Calculated properties

rev-vdW-DF2 gives the band of the O-H stretch of OH bonded to Si (one mode per cell) at the reacting site after the step O-MoOCl3* + H2S → O-MoOCl2(SH)* + HCl (earlier: MoOCl4 binds at O-H and loses Cl as HCl) on (101)-oriented alpha-cristobalite SiO2 with 4.9 Q3 Si-OH surface sites per nm² (lateral cell size 1.6 nm²) (remark: not checked against measurements; the product may have lower forms) an IR band intensity per simulation cell (electric field along the surface normal) of 30 km/mol.